According to Boltzmann equation in r2SCAN, AgCuCdSiSe4 (I-4, tetragonal) (temperature: 300) has a r2SCAN BTE lattice thermal conductivity at 300 K, averaged over x, y and z of 1.12 W/(m K), a lowest principal lattice thermal conductivity at 300 K from the phonon Boltzmann equation with r2SCAN force constants of 1.10 W/(m K), a κ_L,max/κ_L,min at 300 K (r2SCAN, BTE) of 1.02, a r2SCAN Boltzmann-equation mean phonon linewidth relative to frequency at 300 K of 4.36 % and a relative coherence contribution to the lattice thermal conductivity at 300 K (BTE, r2SCAN) of 10.43 %.
According to Boltzmann equation in r2SCAN+rVV10, Cu2MgSnTe4 (I-4, tetragonal) (temperature: 300) has a r2SCAN BTE lattice thermal conductivity at 300 K, averaged over x, y and z of 6.36 W/(m K), a lowest principal lattice thermal conductivity at 300 K from the phonon Boltzmann equation with r2SCAN force constants of 6.30 W/(m K), a κ_L,max/κ_L,min at 300 K (r2SCAN, BTE) of 1.01, a r2SCAN Boltzmann-equation mean phonon linewidth relative to frequency at 300 K of 1.56 % and a relative coherence contribution to the lattice thermal conductivity at 300 K (BTE, r2SCAN) of 1.02 %.
At the Boltzmann equation in r2SCAN+rVV10 level, InGeS3 (R-3, rhombohedral) (temperature: 300) (remark: relaxed again to a c axis 10% shorter than its try's) shows a r2SCAN BTE lattice thermal conductivity at 300 K, averaged over x, y and z of 5.54 W/(m K), a lowest directional κ_L at 300 K (r2SCAN) of 1.81 W/(m K), a κ_L,max/κ_L,min at 300 K (r2SCAN, BTE) of 4.09, a r2SCAN Boltzmann-equation mean phonon linewidth relative to frequency at 300 K of 1.91 % and a relative coherence contribution to the lattice thermal conductivity at 300 K (BTE, r2SCAN) of 2.94 %.
At the Boltzmann equation in r2SCAN+rVV10 level, HgCd4Ga2Se8 (I-4m2, tetragonal) (temperature: 300) shows a r2SCAN BTE lattice thermal conductivity at 300 K, averaged over x, y and z of 1.75 W/(m K), a lowest principal lattice thermal conductivity at 300 K from the phonon Boltzmann equation with r2SCAN force constants of 1.64 W/(m K), a κ_L,max/κ_L,min at 300 K (r2SCAN, BTE) of 1.21, a r2SCAN Boltzmann-equation mean phonon linewidth relative to frequency at 300 K of 2.54 % and a relative coherence contribution to the lattice thermal conductivity at 300 K (BTE, r2SCAN) of 6.85 %.
At the Boltzmann equation in r2SCAN level, AgMg2AlTe4 (I-4, tetragonal) (temperature: 300, grain: 20) shows a r2SCAN BTE lattice thermal conductivity at 300 K, averaged over x, y and z of 2.94 W/(m K), a lowest principal lattice thermal conductivity at 300 K from the phonon Boltzmann equation with r2SCAN force constants of 2.63 W/(m K), a κ_L,max/κ_L,min at 300 K (r2SCAN, BTE) of 1.18, a r2SCAN Boltzmann-equation mean phonon linewidth relative to frequency at 300 K of 1.44 %, a relative coherence contribution to the lattice thermal conductivity at 300 K (BTE, r2SCAN) of 2.43 % and a r2SCAN orientationally averaged lattice thermal conductivity κ_lat for 20 nm grains at 300 K of 0.879 W/(m K).
At the Boltzmann equation in r2SCAN level, Cd3Te2S (Cc) (temperature: 300) shows a r2SCAN BTE lattice thermal conductivity at 300 K, averaged over x, y and z of 3.65 W/(m K), a lowest principal lattice thermal conductivity at 300 K from the phonon Boltzmann equation with r2SCAN force constants of 3.47 W/(m K), a κ_L,max/κ_L,min at 300 K (r2SCAN, BTE) of 1.12, a r2SCAN Boltzmann-equation mean phonon linewidth relative to frequency at 300 K of 2.06 % and a relative coherence contribution to the lattice thermal conductivity at 300 K (BTE, r2SCAN) of 2.96 %.
At the Boltzmann equation in r2SCAN level, MgHgTe2 (I-42d, tetragonal) (temperature: 300) shows a r2SCAN BTE lattice thermal conductivity at 300 K, averaged over x, y and z of 0.81 W/(m K), a lowest principal lattice thermal conductivity at 300 K from the phonon Boltzmann equation with r2SCAN force constants of 0.80 W/(m K), a κ_L,max/κ_L,min at 300 K (r2SCAN, BTE) of 1.03, a r2SCAN Boltzmann-equation mean phonon linewidth relative to frequency at 300 K of 4.43 % and a relative coherence contribution to the lattice thermal conductivity at 300 K (BTE, r2SCAN) of 10.26 %.
At the Boltzmann equation in r2SCAN level, Ca3SnTe4 (R-3m, rhombohedral) (temperature: 300) shows a r2SCAN BTE lattice thermal conductivity at 300 K, averaged over x, y and z of 2.06 W/(m K), a lowest principal lattice thermal conductivity at 300 K from the phonon Boltzmann equation with r2SCAN force constants of 1.96 W/(m K), a κ_L,max/κ_L,min at 300 K (r2SCAN, BTE) of 1.07, a r2SCAN Boltzmann-equation mean phonon linewidth relative to frequency at 300 K of 2.58 % and a relative coherence contribution to the lattice thermal conductivity at 300 K (BTE, r2SCAN) of 11.09 %.
According to Boltzmann equation in r2SCAN, CuMg2InSe4 (Pmn21) (temperature: 300) has a r2SCAN BTE lattice thermal conductivity at 300 K, averaged over x, y and z of 5.18 W/(m K), a lowest directional κ_L at 300 K (r2SCAN) of 4.60 W/(m K), a r2SCAN anisotropy ratio (max/min) of the lattice thermal conductivity κ_L at 300 K of 1.2, a mean fractional phonon linewidth ⟨Γ/ω⟩ at T = 300 K from r²SCAN of 1.5 % and a relative coherence contribution to the lattice thermal conductivity at 300 K (BTE, r2SCAN) of 2.00 %.
At the Boltzmann equation in r2SCAN level, Ga3BO6 (Pnma, orthorhombic) (temperature: 300) shows a r2SCAN BTE lattice thermal conductivity at 300 K, averaged over x, y and z of 5.31 W/(m K), a lowest directional κ_L at 300 K (r2SCAN) of 4.67 W/(m K), a κ_L,max/κ_L,min at 300 K (r2SCAN, BTE) of 1.31, a r2SCAN Boltzmann-equation mean phonon linewidth relative to frequency at 300 K of 1.93 % and a relative coherence contribution to the lattice thermal conductivity at 300 K (BTE, r2SCAN) of 10.39 %.
According to Boltzmann equation in r2SCAN, Na2ZnSnO4 (Pc) (temperature: 300, grain: 20) has a r2SCAN BTE lattice thermal conductivity at 300 K, averaged over x, y and z of 6.72 W/(m K), a lowest principal lattice thermal conductivity at 300 K from the phonon Boltzmann equation with r2SCAN force constants of 5.71 W/(m K), a κ_L,max/κ_L,min at 300 K (r2SCAN, BTE) of 1.31, a r2SCAN Boltzmann-equation mean phonon linewidth relative to frequency at 300 K of 1.88 %, a relative coherence contribution to the lattice thermal conductivity at 300 K (BTE, r2SCAN) of 4.35 % and a r2SCAN orientationally averaged lattice thermal conductivity κ_lat for 20 nm grains at 300 K of 2.82 W/(m K).
According to Boltzmann equation in r2SCAN+rVV10, ZnBeTe2 (I-42d, tetragonal) (temperature: 300) has a r2SCAN BTE lattice thermal conductivity at 300 K, averaged over x, y and z of 16.76 W/(m K), a lowest principal lattice thermal conductivity at 300 K from the phonon Boltzmann equation with r2SCAN force constants of 15.91 W/(m K), a κ_L,max/κ_L,min at 300 K (r2SCAN, BTE) of 1.08, a r2SCAN Boltzmann-equation mean phonon linewidth relative to frequency at 300 K of 0.51 % and a relative coherence contribution to the lattice thermal conductivity at 300 K (BTE, r2SCAN) of 0.85 %.
At the Boltzmann equation in r2SCAN level, Ag2CdSiTe4 (I-42m, tetragonal) (temperature: 300) shows a r2SCAN BTE lattice thermal conductivity at 300 K, averaged over x, y and z of 0.96 W/(m K), a lowest principal lattice thermal conductivity at 300 K from the phonon Boltzmann equation with r2SCAN force constants of 0.87 W/(m K), a κ_L,max/κ_L,min at 300 K (r2SCAN, BTE) of 1.15, a r2SCAN Boltzmann-equation mean phonon linewidth relative to frequency at 300 K of 5.00 % and a relative coherence contribution to the lattice thermal conductivity at 300 K (BTE, r2SCAN) of 9.83 %.
At the Boltzmann equation in r2SCAN+rVV10 level, AgCuHgSiS4 (Pc) (temperature: 300) shows a r2SCAN BTE lattice thermal conductivity at 300 K, averaged over x, y and z of 0.60 W/(m K), a smallest principal value of the lattice thermal conductivity tensor at 300 K from r²SCAN with van der Waals interactions of 0.57 W/(m K), a ratio of the largest to the smallest principal lattice thermal conductivity at 300 K in r2SCAN with van der Waals interactions of 1.13, a mean phonon Γ/ω (r2SCAN+vdW, 300 K) of 5.0 % and a relative coherence contribution to the lattice thermal conductivity at 300 K (BTE, r2SCAN) of 22.50 %.
At the Boltzmann equation in r2SCAN level, MgHgZn2S4 (I-4) (temperature: 300) shows a r2SCAN BTE lattice thermal conductivity at 300 K, averaged over x, y and z of 3.31 W/(m K), a lowest directional κ_L at 300 K (r2SCAN) of 2.98 W/(m K), a r2SCAN anisotropy ratio (max/min) of the lattice thermal conductivity κ_L at 300 K of 1.17, a mean fractional phonon linewidth ⟨Γ/ω⟩ at T = 300 K from r²SCAN of 1.9 % and a relative coherence contribution to the lattice thermal conductivity at 300 K (BTE, r2SCAN) of 3.00 %.
According to Boltzmann equation in r2SCAN+rVV10, In7AlP8 (F-43m) (temperature: 300, grain: 1) has a r2SCAN BTE lattice thermal conductivity at 300 K, averaged over x, y and z of 35.75 W/(m K), a lowest principal lattice thermal conductivity at 300 K from the phonon Boltzmann equation with r2SCAN force constants of 35.75 W/(m K), a κ_L,max/κ_L,min at 300 K (r2SCAN, BTE) of 1.00, a r2SCAN Boltzmann-equation mean phonon linewidth relative to frequency at 300 K of 0.41 % and a r2SCAN-BTE mean phonon thermal conductivity κ_ph at 300 K with 1 nm grains of 0.446 W/(m K).
According to Boltzmann equation in r2SCAN+rVV10, MgZn4Se5 (I-4, tetragonal) (temperature: 300) has a r2SCAN BTE lattice thermal conductivity at 300 K, averaged over x, y and z of 13.50 W/(m K), a lowest principal lattice thermal conductivity at 300 K from the phonon Boltzmann equation with r2SCAN force constants of 13.11 W/(m K), a κ_L,max/κ_L,min at 300 K (r2SCAN, BTE) of 1.04, a r2SCAN Boltzmann-equation mean phonon linewidth relative to frequency at 300 K of 0.95 % and a relative coherence contribution to the lattice thermal conductivity at 300 K (BTE, r2SCAN) of 1.16 %.
According to Boltzmann equation in r2SCAN, SrZn2O3 (Cmc21) (temperature: 300, grain: 20) has a r2SCAN BTE lattice thermal conductivity at 300 K, averaged over x, y and z of 4.42 W/(m K), a lowest principal lattice thermal conductivity at 300 K from the phonon Boltzmann equation with r2SCAN force constants of 3.40 W/(m K), a κ_L,max/κ_L,min at 300 K (r2SCAN, BTE) of 1.57, a r2SCAN Boltzmann-equation mean phonon linewidth relative to frequency at 300 K of 2.35 %, a relative coherence contribution to the lattice thermal conductivity at 300 K (BTE, r2SCAN) of 5.70 % and a r2SCAN orientationally averaged lattice thermal conductivity κ_lat for 20 nm grains at 300 K of 2.38 W/(m K).
At the Boltzmann equation in r2SCAN level, HfZr2N4 (Pnma, orthorhombic) (temperature: 300) shows a r2SCAN BTE lattice thermal conductivity at 300 K, averaged over x, y and z of 7.19 W/(m K), a lowest directional κ_L at 300 K (r2SCAN) of 3.97 W/(m K), a κ_L,max/κ_L,min at 300 K (r2SCAN, BTE) of 3.18, a r2SCAN Boltzmann-equation mean phonon linewidth relative to frequency at 300 K of 1.93 % and a relative coherence contribution to the lattice thermal conductivity at 300 K (BTE, r2SCAN) of 8.63 %.
At the Boltzmann equation in r2SCAN+rVV10 level, MgZnTe2 (I-42d) (temperature: 300) shows a r2SCAN BTE lattice thermal conductivity at 300 K, averaged over x, y and z of 11.70 W/(m K), a lowest principal lattice thermal conductivity at 300 K from the phonon Boltzmann equation with r2SCAN force constants of 11.63 W/(m K), a κ_L,max/κ_L,min at 300 K (r2SCAN, BTE) of 1.02, a r2SCAN Boltzmann-equation mean phonon linewidth relative to frequency at 300 K of 1.01 % and a relative coherence contribution to the lattice thermal conductivity at 300 K (BTE, r2SCAN) of 1.08 %.
At the Boltzmann equation in r2SCAN+rVV10 level, Cd4TeS3 (I-42m, tetragonal) (temperature: 300) shows a r2SCAN BTE lattice thermal conductivity at 300 K, averaged over x, y and z of 4.59 W/(m K), a lowest principal lattice thermal conductivity at 300 K from the phonon Boltzmann equation with r2SCAN force constants of 4.42 W/(m K), a κ_L,max/κ_L,min at 300 K (r2SCAN, BTE) of 1.06, a r2SCAN Boltzmann-equation mean phonon linewidth relative to frequency at 300 K of 1.57 % and a relative coherence contribution to the lattice thermal conductivity at 300 K (BTE, r2SCAN) of 1.90 %.
At the Boltzmann equation in r2SCAN level, Ga2AlN3 (Cmc21) (temperature: 300) shows a r2SCAN BTE lattice thermal conductivity at 300 K, averaged over x, y and z of 119.50 W/(m K), a lowest principal lattice thermal conductivity at 300 K from the phonon Boltzmann equation with r2SCAN force constants of 112.61 W/(m K), a κ_L,max/κ_L,min at 300 K (r2SCAN, BTE) of 1.13, a r2SCAN Boltzmann-equation mean phonon linewidth relative to frequency at 300 K of 0.32 % and a relative coherence contribution to the lattice thermal conductivity at 300 K (BTE, r2SCAN) of 0.10 %.
At the Boltzmann equation in r2SCAN+rVV10 level, CuHg2AlS4 (I-42m, tetragonal) (temperature: 300) shows a r2SCAN BTE lattice thermal conductivity at 300 K, averaged over x, y and z of 0.86 W/(m K), a lowest principal lattice thermal conductivity at 300 K from the phonon Boltzmann equation with r2SCAN force constants of 0.52 W/(m K), a κ_L,max/κ_L,min at 300 K (r2SCAN, BTE) of 1.96, a mean phonon Γ/ω (r2SCAN+vdW, 300 K) of 5.9 % and a relative coherence contribution to the lattice thermal conductivity at 300 K (dispersion-corrected r2SCAN) of 16.78 %.
At the Boltzmann equation in r2SCAN level, BaZnAsF (P4/nmm) (temperature: 300, grain: 23) shows a r2SCAN BTE lattice thermal conductivity at 300 K, averaged over x, y and z of 4.13 W/(m K), a lowest principal lattice thermal conductivity at 300 K from the phonon Boltzmann equation with r2SCAN force constants of 3.17 W/(m K), a κ_L,max/κ_L,min at 300 K (r2SCAN, BTE) of 1.45, a r2SCAN Boltzmann-equation mean phonon linewidth relative to frequency at 300 K of 2.28 % and a r2SCAN-BTE mean phonon thermal conductivity κ_ph at 300 K with 23 nm grains of 2.06 W/(m K).